Calculated properties

1. clean Co(0001) surface, surface Co atom (bonded to 9 Co, and to Mo of the adsorbate; level with the adsorbate-free surface's top heavy atom; one of 2 alike) beside the adsorbed product of the step MoCl3* → MoCl2* + Cl* (earlier: MoCl5 dissociates at its bond to Cl, then the fragment gives Cl to the face), θ = 1.19 nm⁻²: r2SCAN+rVV10 (remark: the product may have lower forms) shortest bond length Co-Co 2.38 Å, longest bond length Co-Co 2.57 Å, bond length Co-Mo (to the adsorbate) 2.21 Å